AlCuCo₂ [Fm3̄m, cubic] was studied in DFT (r2SCAN), where its DOS within ~0.2 eV of EF equals 1.020 states/eV per atom, its ⟨vF⟩ equals 2.930 10⁵ m/s, its spin polarisation of the electronic states near the Fermi level equals -59.93 % and its max. atomic spin moment ms equals 1.232 μ_B.